Simulation summary

ZrTaTc2 (No. 225) was studied in anisotropic Eliashberg theory in PBEsol, where its T_c obtained by solving the anisotropic Eliashberg equations equals 1.2 K.